DFT results

HSE06 on r2SCAN geometries gives a Ga atom (neighbours O at 1.82, 1.83 and 1.85 Å; H at 1.63 Å; nearest metal Zn at 3.10 Å; 1.63 Å from the defect) at an O vacancy holding one H (charge +1; as H on metal; the missing O was bonded to 1 Ga and 2 Zn; nearest metals Zn at 2.1 Å, Ga at 2.2 Å, Zn at 2.5 Å, Zn at 3.3 Å and Ga at 3.8 Å) in low-density amorphous structure of InGaZnO$_4$ at 5.53 grams per cubic centimetre (remark: such values missed their lab check; a learned potential made the glass; includes a lasting rearrangement of the glass) a C_Q (e²qQ/h) of ⁷¹Ga of 9.8 MHz and a η (EFG) of 0.70.